Computed values

individual Ti adatom at the Hf(0001) B-step with triangular microfacets
functional: PBEsol
remark: the same calculation in r2SCAN+rVV10 missed its lab check on barriers; functionals disagree on its spin
hopping barrier along the step's foot: 0.023 eV
barrier for descending the step by a hop, from its upper edge: 1.196 eV
barrier for descending the step by exchange, from its upper edge: 0.183 eV

lone Mn adatom at a square-microfaceted A step on Ti(0001)
functional: r²SCAN+rVV10
remark: this method missed its lab check on barriers; the adatom is metastable, as it's lower once it enters or rearranges the surface; it may sink or react before it hops; functionals disagree on its spin
hopping barrier along the step's foot: 0.349 eV
barrier for descending the step by a hop, from its upper edge: 1.023 eV
barrier for descending the step by exchange, from its upper edge: 0.304 eV

a single In adatom at a close-packed step of Nb(110)
functional: r²SCAN+rVV10
remark: this method missed its lab check on barriers; the slab's magnetism may be an artefact
hopping barrier along the step's foot: 0.282 eV